DFT results

Formula, Space group, Theory, Remark, Result, lab value
magnesium orthotitanate, P1, DFT (r2SCAN), -, crystallographic density D_x 3.56 g/cm^3; signed distance to the hull of all other phases (positive above) 115 meV atom⁻¹; crystal binding energy relative to isolated atoms 5.83 eV per atom, Mg2TiO4 (Fd-3m): density = 3.52 g/cm³ (293 K)
Be2NaBC2, Pnma, DFT (r2SCAN), -, formation energy from the elements -0.07 eV per atom, -
WMgNa4O6(11-1) slab, C2/c, r2SCAN+rVV10, may be polar, specific surface energy 1.18 J m⁻², -
AlZn3As3, P2/m, r2SCAN+rVV10, -, formation energy from the elements -0.26 eV per atom, -
Be7Cu2O9, P-4b2, r2SCAN+U, -, net spin moment 0.00 μB per atom, -
Al5InMn3, P4/nmm, DFT (r2SCAN), the magnetic order is undecided, net spin moment 0.01 μB per atom, -
Re2Cr2LiF15(101) slab, C2/c, r2SCAN+U, -, E_vac − E_VBM 6.76 eV, -
MgTi4Fe2, I4/mmm, DFT (r2SCAN), -, maximum magnetic moment on an individual atom 2.40 μ_B; magnetization 0.00 T; Fermi-level spin polarization magnitude 0.00 %; ferromagnetic stabilization energy relative to the lowest competing magnetic order -41 meV per magnetic atom, -
PdCu3SbSe5, P1, r2SCAN+rVV10, -, crystallographic density D_x 6.07 g/cm^3; crystal binding energy relative to isolated atoms 3.48 eV per atom; density of states at the Fermi level 0.532 per eV per atom, -
Li2B3O4N, I-4m2, derived from r2SCAN and from AFQMC on cohesion (with the RPA's size correction), -, AFQMC cohesive energy per unit volume 0.871 eV/Å³, -
sodium hexafluoroantimonate(V), R-3, r2SCAN+rVV10, -, formation energy from the elements -2.76 eV per atom, NaSbF6 (Fm-3m): formation enthalpy = -2060 kJ/mol (298 K)
Li6Mg6GaAlP8, F-43m, r2SCANh, -, net spin moment 0.00 μB per atom, -
PtKRb, P63/mmc, DFT (r2SCAN), -, relative total energy ΔE of the half-Heusler structure -3 meV atom⁻¹, -
Ti3N4, C2/m, DFT (r2SCAN), -, formation energy from the elements -1.59 eV per atom, -
Rh3Fe2Nb, P-3m1, DFT (r2SCAN), the magnetic order is undecided, net spin moment 0.00 μB per atom, -
orthorhombic digallium triselenide, -, r2SCAN+rVV10, -, net spin moment 0.00 μB per atom, -
Li3MoO5H(11-1) slab, P-1, DFT (r2SCAN), -, specific surface energy 0.39 J m⁻², -
Y2PtO5, C2/m, DFT (r2SCAN), -, calculated minimum vertical gap between the valence and conduction bands 2.39 eV, -
Ba2NiAlN3, P-1, DFT (r2SCAN), -, formation energy from the elements -0.85 eV per atom, -
TcMnO3, R3c, DFT (r2SCAN), -, bulk modulus B_0 206 GPa, -
Fe3ErN4, Pnma, DFT (r2SCAN), 4f levels left out, calculated band-gap energy 0.62 eV, -
Mo2ZnO7, C2/c, DFT (r2SCAN), -, G 54 GPa; Young's modulus E 135 GPa, -
Al5As4P, I-4m2, r2SCAN+rVV10, -, crystallographic density D_x 3.51 g/cm^3; signed distance to the hull of all other phases (positive above) 275 meV atom⁻¹; crystal binding energy relative to isolated atoms 3.81 eV per atom; density of states at the Fermi level 0.14 per eV per atom, -
Lu3B5O12, Pmna, hybrid DFT (HSE06), -, calculated minimum vertical gap between the valence and conduction bands 7.21 eV, -
TaTiN3, C2/m, DFT (r2SCAN), -, crystallographic density D_x 7.40 g/cm^3; crystal binding energy relative to isolated atoms 6.84 eV per atom, -
ZnGeC, R-3m, DFT (r2SCAN), -, formation energy from the elements 0.49 eV per atom, -
Ti9Fe21O40, P1, r2SCAN+U, -, net spin moment 1.09 μB per atom, -
Fe12V2Ta3Y, I-4m2, DFT (r2SCAN), -, maximum magnetic moment on an individual atom 2.52 μ_B; magnetization 0.98 T; Fermi-level spin polarization magnitude 14 %, -
CrMg5As4, P-3m1, r2SCAN+rVV10, -, atomic volume 20.6 Å³ per atom, -
Zn4Te3Se, I-42m, "r2SCAN's harmonic phonons, and in part a learned potential's expansion of a structure that it relaxed and DFT didn't", -, zero-point correction to E_g calculated with r2SCAN phonons -60 meV; zero-point plus thermal band-gap renormalisation at 300 K (r²SCAN phonons) -148 meV; temperature coefficient of the bandgap dE_g/dT around 300 K using r2SCAN phonons -0.422 meV/K, -
RuNi3Sb3, P6122, r2SCAN+rVV10, -, formation energy from the elements -0.17 eV per atom, -
SnSiO4, I-42m, r2SCAN+rVV10, -, atomic volume 11.4 Å³ per atom, -